DFT results

Compound, Space group, Theory, Result, experiment
AsScSeY, "R3m, no. 160", r²SCAN, free-carrier plasma energy without interband screening 3.10 eV; lowest principal unscreened plasma frequency 1.51 eV; lowest plasmon excitation energy 17.00 eV; interband transition threshold 0.81 eV; solar-weighted absorptance of an optically thick sample 64 %; daylight transmittance of a 10 nm film 57 %, -
CeRb4Te8U3, "R-3m, no. 166", r²SCAN+rVV10, magnetic moment on the cerium atom 1.09 μ_B; magnetic moment on the uranium atom 2.80 μ_B, -
EuF8Y2, "Cm, no. 8", r²SCAN shifted to the HSE06 gap, "refractive index n for 589 nm light polarised almost normal to the a–b plane 1.55; n(589 nm) at 8° from the a axis 1.57; n (E ∥ b, λ = 589 nm) 1.58", -
Ba2F2GeS3, "Pnma, no. 62", r²SCAN with spin–orbit coupling, valence-band spin splitting 0.00 meV; k-linear spin-splitting coefficient of the valence band 0.00 eV Å; conduction-band spin splitting Δ_c 0.00 meV; conduction-band spin-splitting coefficient α 0.00 eV Å, -
Co4Rh, "I4/m, no. 87", r²SCAN, Im ε_inter at ħω = 3 eV 18; Im ε_inter at ħω = 5 eV 5.3, -
CaGa2S4, Fddd, r²SCAN with spin–orbit coupling, band gap E_g including spin-orbit coupling (r2SCAN) 3.21 eV, band gap = 4.2 eV (orthorhombic)
NiRu2Sc4Sn, "R-3m, no. 166", r²SCAN, Sc–Ni nearest-neighbor distance 2.66 Å; Sc–Ru nearest-neighbor distance 2.73 Å; Sc–Sn nearest-neighbor distance 2.90 Å, -
Cs2U2ZrSe6, C2/m, r²SCAN+rVV10, cesium electric field gradient (V_zz) -11.6 ×10²¹ V/m²; electric field gradient asymmetry η at the cesium nucleus 0.11; absolute value of eQV_zz/h at the cesium nucleus 0.959 MHz; highest zero-field quadrupole resonance frequency of the Cs nuclei 0.205 MHz; zirconium electric field gradient (V_zz) -0.85 ×10²¹ V/m²; electric field gradient asymmetry η at the zirconium nucleus 0.58, -
ordered Mg0.5Hg0.5S, "R3m, no. 160", HSE, computed smallest direct gap 1.69 eV; computed band gap with SOC 1.68 eV; computed E_g^dir (with SOC) 1.68 eV, -
CuF3H, "P21/c, no. 14", r²SCAN+U, E above hull 22 meV atom⁻¹; crystal density 3.91 g/cm^3, -
Ba2CaGa2P4, C2/m, r²SCAN+rVV10 shifted to the HSE06 gap, n(0) 3.08; high-frequency dielectric constant 9.47; refractive index at 589 nm 3.55; zero-frequency electronic birefringence Δn(0) 0.142; Δn at 589 nm 0.367; threshold energy for direct absorption of 1 per micrometer 0.98 eV, -
Ge2InTb2, "P4/mbm, no. 127", r²SCAN, shortest Ge–Ge bond length 2.51 Å; In–Ge nearest-neighbor distance 2.93 Å; Tb–Ge nearest-neighbor distance 2.96 Å, -